We ran GFN1-xTB (tight binding) on InGa3O6 (Cm) (+1.5% equibiaxial strain in (001)) and found that its volume is 12.1 Å³ per atom.
We ran SevenNet-l3i5 (machine-learned potential) on BaSr2O3 (P-3m1) and found that its volume is 19.0 Å³ per atom.
When AuAg2Br3 (Cmcm) is calculated with SevenNet-0 (machine-learned potential) (remark: doubtful: it relaxed to a cell whose proportions differ from the given one's by over 8%), the volume is 26.3 Å³ per atom.
We ran rev-vdW-DF2 on Sc2Ge3Te6 (R3m) and found that its volume is 28.5 Å³ per atom.